crystal; space group; system; method; remark; result
GdScSi; I4/mmm; -; GGA-PBEsol; -; formation energy -0.70 eV per atom
Mg2ZnO3; P42/mmc; Cd substituting for Zn, 1 in 8; DFT-LDA; doubtful: it includes the strain energy of another functional's geometry; substitution energy 1.16 eV
Bi6S5Te3; Cm; -; rev-vdW-DF2; doubtful: the cell and its end members may not have kept one structure; energy of mixing from Bi3Te4 and Bi3S4 in the R-3m structure 15.04 meV/atom
HfPd6Sc; P4/mmm; Pd-site Co (Co_Pd) (next to 8 Pd and 4 Sc), site fraction 1/24; GGA-PBEsol; -; "spin polarisation near the Fermi level -37.60 %; net spin moment of the cell 1.731 μB; largest spin moment on one atom 1.453 μB"
O6ThTiZr; Cm; -; HSE; -; shortest distance between two atoms 1.845 Å
AlAs5In7Sb3; Pm; neutral In vacancy (V_In) (site 7 of 7), supercell of 32 atoms; GGA-PBEsol; doubtful; "net spin moment of the cell 0.217 μB; largest spin moment on one atom 0.023 μB"
Pb4S3Se2Sn; Cm; Se-site P (P_Se) (next to 6 Pb), site fraction 1/6; r2SCAN+SOC; doubtful: it includes the strain energy of another functional's geometry; substitution energy 1.74 eV
BrPoSb; P3m1; two-dimensional (2D) nanosheet, layer count 1; DFT-LDA; -; cleavage energy 0.37 J/m²
CoIr7; Fm-3m; Co-site Ni (Ni_Co), site fraction 1/4; r²SCAN; -; "density of states within about 0.4 eV of the Fermi level 0.868 states/eV per atom; spin polarisation near the Fermi level -6.44 %; net spin moment of the cell 12.8 μB; largest spin moment on one atom 2.265 μB"
Al3Rh2Ti(110) surface; P4/mmm; t_film = 4.2 Å; SOGGA; doubtful: it includes the strain energy of another functional's geometry; surface energy 2.15 J/m²
GeIn7Sr2; P-4m2; neutral In vacancy (V_In) (site 3 of 5), 30-atom supercell, referenced to the pure elements; r²SCAN; -; formation energy 0.27 eV
MgV2O6; C2/m; -; HSE; -; calculated band gap 4.13 eV
wurtzite gallium phosphide; P6_3mc; Ga-site B (B_Ga), site fraction 1/18; BLYP; doubtful: it includes the strain energy of another functional's geometry; substitution energy 1.10 eV
Ga3AlP3Sb; Pmm2; -; r²SCAN; -; "lattice constant a 3.980 Å; lattice constant b 3.983 Å; lattice constant c 11.24 Å"
TiIr2Ga; I4/mmm; (100) surface, 4.1 Å film; WC; -; work function 4.27 eV
Co2Ga2Sn; P-3m1; -; MACE-MPA-0 (machine-learned potential); -; bulk modulus 115 GPa